BeB2C2 (#140) / DFT (PBE) / total magnetic moment per atom 0.0 μ_B/atom